Simulation summary

compound & system & theory & remark & largest absolute site moment pointing against the main moment, in its PAW sphere [μB] & maximum local moment magnitude, PAW-sphere integrated [μB] \\
\hline
one H₂O molecule on free-standing monolayer H-phase MoS₂ with a hole of one hexagonal ring (three Mo and three S columns) & at the saddle point for passage through the sheet & RPBE-D3(0) on r²SCAN+rVV10 geometries & the gas bonds to the opening on its way, and may stay there; the molecule can also react with the sheet & 0.16 & 0.16 \\
one N₂ molecule on suspended graphene with a pore of one removed hexagon (six atoms) & chemisorbed & RPBE-D3(0) on r²SCAN+rVV10 geometries & one such state, which may not be the lowest & 0.53 & 0.53 \\